Simulation summary

| crystal | system | functional | remark | result |
|---|---|---|---|---|
| (101) surface of α-cristobalite SiO₂ with 4.9 Q³ silanols per nm² | reaction O-AlMe2* + H2 → O-AlHMe* + CH4 (co-reactant's ligand exchange; following O-H* + AlMe3 → O-AlMe2* + CH4; the grafted Al is bonded to one O and one OH of the surface), computational cell spanning 1.63 nm^2 | HSE06-D3(BJ)//r2SCAN+rVV10 with a CCSD(T) cluster correction | not checked against measurements | reactant Ead (negative for exothermic adsorption) -0.06 eV; final-state energy with the by-product desorbed, referenced to the isolated reactants -0.22 eV; relative energy of the adsorbed product state before desorption (separated reactants = 0) 0.31 eV |
| hydroxylated β-Ga₂O₃(010) with 5.8 terminal and 5.8 bridging OH/nm² | reaction O-InCl2* + H2O → O-InCl(OH)* + HCl (co-reactant's ligand exchange; following O-H* + InCl3 → O-InCl2* + HCl; the grafted In is bonded to one O and two OH of the surface), 1.37 nm² simulation cell | rev-vdW-DF2//r2SCAN+rVV10 | not checked against measurements | pre-reaction adsorption energy, negative when bound -0.74 eV; energy change on going from the separated reactants to the separated products 0.38 eV; energy change from separated reactants to products still adsorbed on the surface 0.03 eV; E_des (product) 0.35 eV |
| (2×1)-reconstructed Ge(100) surface with each dimer atom capped by a single H | etch step (*Ge)2(*GeH)GeCl + H2O(g) → (*Ge)2GeCl(OH) + *GeH2 (H2O breaking the Ge-Ge dimer bond), lateral cell size: 1.28 nm² | RPBE//r2SCAN+rVV10 | not checked against measurements | initial-state adsorption energy Ead (negative for binding) 0.00 eV; E(product) − E(separated reactants) 0.55 eV |
| (2×1)-reconstructed Si(100) surface with each dimer atom capped by a single F | etch step (*Si)2SiF2 + Br2(g) → (*Si)SiBrF2 + *SiBr (Br2 breaking the Si-Si back bond; once the site has reacted with 1 F2), lateral cell size: 1.18 nm² | HSE06-D3(BJ)//r2SCAN+rVV10 with a ωB97M-V cluster correction | not checked against measurements | initial-state adsorption energy Ead (negative for binding) -0.26 eV; E(product) − E(separated reactants) -1.59 eV |